First-principles data

## α-cristobalite SiO₂(101) with a single-silanol density of 4.9 nm⁻², band of the twist of CH2 bonded to C and N (mixed with the twist of CH2 bonded to two C; the lower in wavenumber of 2 such; one mode per cell) at the reacting site after the step O-H* + SiMe3(NC4H8) → O-SiMe2(NC4H8)* + CH4, 1.6 nm² surface cell
r²SCAN+rVV10 results
remark: such values missed their lab check in r2SCAN+rVV10; the product may have lower forms
band position (harmonic approximation): 1229 cm-1